Calculated properties

Q: What does RPBE give for the (1 0 0) face of γ-CuTi [P4/nmm, no. 129] (6.2-Å-thick slab)?
A: The E_surf is 1.8 J m-2.

Task: estimate the DFT (PBE) result for the (11-20) face of GeSeSnTe [R3m, no. 160] (19.1-Å-thick slab).
Answer: E_surf 0.3 J m-2

Q: What does DFT (LDA) give for the (0 1 0) face of Cd3HgTe4 [Cm, no. 8] (6.9-Å-thick slab) (remark: doubtful: it includes the strain energy of another functional's geometry)?
A: The E_surf is 0.3 J m-2.

Q: What does DFT (LDA) give for the (1 1 0) face of Co2Fe3Pt [P4/mmm, no. 123] (7.8-Å-thick slab) (remark: doubtful: it includes the strain energy of another functional's geometry)?
A: The E_surf is 3.1 J m-2.

Q: What does DFT (PBE) give for the (110) surface of RuAl2 [I4/mmm] (4.5 Å film)?
A: The E_surf is 1.7 J m-2.

Q: What does DFT (PBEsol) give for the (1 1 0) face of zinc-blende BrCu (4.0-Å-thick slab)?
A: The E_surf is 0.1 J m-2.

Q: What does PET-MAD-S 1.6 (machine-learned potential) give for the (001) surface of AuBe [P213] (4.7 Å film)?
A: The E_surf is 1.1 J m-2.

Q: What does PET-OMat-S (machine-learned potential) give for the (10-10) face of NiPd [R-3m, no. 166] (5.4-Å-thick slab)?
A: The E_surf is 1.7 J m-2.

Q: What does MACE-MPA-0 (machine-learned potential) give for the (0 1 0) face of cryolite-type Cl6Na3Sc (3.6-Å-thick slab)?
A: The E_surf is 0.3 J m-2.

Task: estimate the DFT (LDA) result for the (110) surface of Ti2NbN3 [I4/mmm] (8.6 Å film) (remark: doubtful: it includes the strain energy of another functional's geometry).
Answer: E_surf 1.8 J m-2

Q: What does PET-OMat-S (machine-learned potential) give for the (1 0 0) face of FeNiSi2 [P21, no. 4] (13.4-Å-thick slab)?
A: The E_surf is 1.6 J m-2.

Q: What does DFT (r2SCAN) give for the (1 0 0) face of MgS5Zn4 [Imm2, no. 44] (3.8-Å-thick slab)?
A: The E_surf is 0.5 J m-2.